r2SCAN meta-GGA predicts that Ba3Au3Ag2 [Cmcm] has a mean atomic volume of 30.1 Å³ per atom.
r2SCAN meta-GGA predicts that AsCdSbSn [Cc, monoclinic] has an a of 9.003 Å, a unit cell dimension b of 9.003 Å, a lattice constant c of 7.636 Å, a mass density of 5.629 g/cm3, a mean nearest-neighbour (NN) spacing of 2.691 Å and an angle between the a and c axes of the conventional cell of 125.3 °.
HSE06 hybrid DFT gives a slab model of the (110) surface of La2Sr (thickness of about 8 Å, with substitution of the outermost Sr by Ba) a vacuum work function of 2.47 eV.
SCAN predicts that a neutral Hg vacancy in Ca2HgI4 [R-3m] (28-atom cell) has a calculated max. energy gap near EF of 3.666 eV and a calculated highest occupied to lowest unoccupied eigenvalue gap of 3.666 eV.
r2SCAN meta-GGA gives a copper substitutional on calcium (site 2 of 2) in AgCa2ScTe4 [P2/m, monoclinic] (site fraction 1/8) a calculated highest occupied to lowest unoccupied eigenvalue gap of 0.000 eV.
PET-OMAD-S (machine-learned potential) gives BaMoO6Sb [P312, trigonal] a Hill shear modulus of 27.83 GPa, a VRH Young's modulus of 74.42 GPa, a single-crystal elastic constant C11 of 161.6 GPa, a single-crystal elastic constant C12 of 100.8 GPa, a single-crystal elastic constant C13 of 40.84 GPa and a single-crystal elastic constant C33 of 78.28 GPa.
r2SCAN meta-GGA gives Zr5TeS3 [Cm] an average distance d_avg from Te to the 6 nearest atoms of 2.960 Å and an average distance d_avg from S to the 6 nearest atoms of 2.684 Å.
HSEsol gives a slab model of the (110) surface of AgBr (thickness of about 14 Å, with substitution of the outermost Ag by Na) an ionization potential of 5.45 eV.
HSE06 hybrid DFT predicts that the I3InSn (110) surface [C2/m, monoclinic] (17.2-Å-thick slab) has an ionization potential of 5.86 eV.
vdW-DF3-opt1 gives the (101) surface of Pd4Te [P-421c] (7.9 Å film) (remark: doubtful: it includes the strain energy of another functional's geometry) a surface energy per unit area of 1.24 J m-2.
r2SCAN meta-GGA gives a titanium substitutional on zirconium (14-fold site) in MgNZr6 [P-1, triclinic] (site fraction 1/18) a substitution energy of 0.34 eV.
DFT (PBEsol) predicts that Ga2AlAsSb2 [P1] has a strong-absorption onset (α = 10 μm⁻¹) of 1.472 eV, a R at 589 nm of 44.64 %, an index of refraction at 589 nm of 4.375, a 589 nm extinction coefficient of 1.649, an index of refraction at 193 nm of 0.752 and a 193 nm extinction coefficient of 2.317.
r2SCAN+SOC gives the C5HfZr4 (110) surface [I4/mmm, tetragonal] (7.0-Å-thick slab) a density of states within about 0.2 eV of the Fermi energy of 0.136 states/eV per atom.
r2SCAN meta-GGA predicts that the Li2N5Ta3 (001) surface [C2/m, monoclinic] (9.6-Å-thick slab) has a mean nearest-neighbour (NN) spacing of 2.034 Å, a film thickness measured between the outermost atomic centers of 8.797 Å and a shortest interatomic distance of 1.881 Å.
DFT (PBEsol) gives Ca2MnRh3 [R-3m, rhombohedral] an a of 5.431 Å and a lattice constant c of 12.09 Å.
r2SCAN meta-GGA predicts that a germanium substitutional on aluminum (site 4 of 4) in Al2InP3 [P3m1, trigonal] (site fraction 1/16) (remark: doubtful: the moment doesn't fit the electron count, so bands are partly filled on this k-mesh) has a net spin magnetic moment per cell of 0.556 μB and a maximum spin magnetic moment on a single atom of 0.088 μB.